{"compound": "RbIn(SeO3)2", "space_group": "Pnma", "method": "r²SCAN", "mean Bader charge (Rb) [e]": 0.90, "mean Bader charge (In) [e]": 2.05, "mean Bader charge (Se) [e]": 2.03, "mean Bader charge (O) [e]": -1.17}
{"compound": "CrTiO3", "space_group": "P1", "method": "r2SCAN+U shifted to the HSE06 gap", "refractive index at 589 nm (at 41° from c)": 2.83, "refractive index at 589 nm (at 52° from b)": 3.06, "refractive index at 589 nm (at 20° from a)": 3.46}
{"compound": "Ir3Si2", "space_group": "P-3m1", "method": "r²SCAN", "absorption of a small sphere in water (400 to 700 nm) [μm²/μm³]": 14, "absorption of a small sphere in water (700 to 1350 nm) [μm²/μm³]": 9.5}
{"compound": "K4Pa3NpN8", "space_group": "R-3m", "method": "r²SCAN", "electrons per atom (filled shells, K 3p)": 6.0, "band centre from the valence band top (filled shells, K 3p) [eV]": -14.81, "electrons per atom (filled shells, Pa 6d)": 1.9, "band centre from the valence band top (filled shells, Pa 6d) [eV]": -3.08, "electrons per atom (filled shells, Pa 5f)": 1.6, "band centre from the valence band top (filled shells, Pa 5f) [eV]": -1.89}
{"compound": "Na2BiAuCl6", "space_group": "P1", "method": "r2SCAN+rVV10", "electron density of states mass [m_e]": 1.7, "effective density of conduction states at 300 K [per cm³]": 5.4e+19, "distance to the next conduction band [eV]": 0.31, "hole mass [m_e]": 1.9, "hole density of states mass [m_e]": 5.5, "effective density of valence states at 300 K [per cm³]": 3.3e+20}
{"compound": "CaAu2In4", "space_group": "Cmmm", "method": "r²SCAN", "width of hyperbolic range [eV]": 0.00, "mean interband ε2 from 800 to 2500 nm": 53}
{"compound": "Y2CoC", "space_group": "Immm", "method": "r2SCAN+rVV10", "mean Bader charge (Y) [e]": 1.12, "mean Bader charge (Co) [e]": -0.49, "mean Bader charge (C) [e]": -1.75}
{"compound": "Hf2RuRh", "space_group": "Pmma", "method": "r²SCAN", "unscreened plasma energy of free electrons [eV]": 5.11, "least unscreened plasma energy over polarisations [eV]": 4.85, "lowest plasmon [eV]": 12.43, "sunlight absorbed by an opaque piece [%]": 45, "daylight through a 10 nm film [%]": 34, "width of hyperbolic range [eV]": 0.00}
{"compound": "Cr2FeAl", "space_group": "Immm", "method": "r²SCAN", "remark": "metallic, and in good metals electrons carry most of the heat", "bulk over shear modulus": 1.17, "longitudinal sound speed [km/s]": 6.51, "transverse sound speed [km/s]": 4.12, "mean sound speed [km/s]": 4.53, "Debye temperature [K]": 582, "minimum lattice thermal conductivity [W/(m K)]": 1.5}
{"compound": "EuIn2Se2S2", "space_group": "Cccm", "method": "r2SCAN+rVV10", "nearest neighbours (In–S) [Å]": 2.45, "nearest neighbours (In–Se) [Å]": 2.61, "nearest neighbours (Eu–S) [Å]": 3.11}
{"compound": "Ca3SbO6", "space_group": "C2/m", "method": "HSE", "sizes of the largest moments within atomic spheres (O) [μB]": 0.39}
{"compound": "Sr2Au5Sn3", "space_group": "Ibam", "method": "r²SCAN", "nearest neighbours (Au–Sn) [Å]": 2.65, "nearest neighbours (Sr–Au) [Å]": 3.36}
{"compound": "Li2Cr2SnO6", "space_group": "Cmce", "method": "r2SCAN+U", "field gradient Vzz (Li) [×10²¹ V/m²]": 0.126, "field gradient's asymmetry (Li)": 0.17, "quadrupole coupling size (Li) [MHz]": 0.121, "highest NQR line (Li) [MHz]": 0.061, "field gradient Vzz (Cr) [×10²¹ V/m²]": 2.69, "field gradient's asymmetry (Cr)": 0.50}
{"compound": "K2RuCl6", "space_group": "C2/m", "method": "r2SCAN+rVV10", "mean Bader charge (K) [e]": 0.88, "mean Bader charge (Ru) [e]": 1.42, "mean Bader charge (Cl) [e]": -0.53}
{"compound": "Mg2Rh5InSi2", "space_group": "P4/mbm", "method": "r²SCAN", "interband ε2 (0.5 eV)": 49, "interband ε2 (0.75 eV)": 43, "interband ε2 (1 eV)": 33, "interband ε2 (1.25 eV)": 25, "interband ε2 (1.5 eV)": 20, "interband ε2 (2 eV)": 16}
{"compound": "SrHF", "space_group": "Pnma", "method": "r2SCAN shifted to the HSE06 gap", "onset of direct absorption at 1 per μm [eV]": 5.11, "theoretical onset above band gap [eV]": 0.21, "onset of direct absorption at 10 per μm [eV]": 5.35, "direct absorption at 589 nm [per μm]": 0.00, "efficiency of an ideal solar cell 0.5 μm thick by direct absorption [%]": 0.0}